Y₂TeS in P6₃/mmc | HSE06 | lowest zone-center optical phonon frequency (negative if imaginary): 77.08 1/cm
AgAl₇ intermetallic in P4/mmm | PET-OMat-S (machine-learned potential) | C44: 15.40 GPa | VRH Poisson's ratio: 0.394 | speed of sound (longitudinal, polycrystalline): 5.242 km s⁻¹ | polycrystalline shear wave velocity: 2.191 km s⁻¹ | Debye temperature from elastic wave velocities: 288.7 K
ZrTaC in C2/m | PBEsol | near-Fermi-level density of states (DOS, window half-width ≈ 0.2 eV): 0.564 states/eV per atom | orientationally averaged unscreened plasma frequency: 3.381 eV | directionally averaged resistivity–mean free path product: 15.97 10⁻¹⁶ Ω m²
calcium aluminum gallium telluride CaAlGaTe₄ in Ama2 | HSE06 (remark: doubtful: it includes the strain energy of another functional's geometry) | mixing enthalpy with respect to Cccm CaAl₂Te₄ and Cccm CaGa₂Te₄: 1.016 meV/atom
CsKH2I4 in I422, at 2 GPa | HSE06 | unit-cell edge length a: 8.012 Å | unit-cell parameter c: 8.561 Å | crystal density: 4.120 g/cm³ | mean nearest-neighbor separation: 2.336 Å | shortest H nearest-neighbour distance: 1.890 Å | distance from hydrogen to the furthest atom in its first coordination sphere: 1.890 Å
NbCr2C2 in R-3m | HSE06 | lowest zone-center optical phonon frequency (negative if imaginary): 120.9 1/cm
lead tin zinc sulfide Pb₂SnZnS₄ in Pm | MS2 | CBM effective mass: 0.52 m₀
Cs2NaInI4 in P2/m | mBEEF | atomic volume: 50 Å^3/atom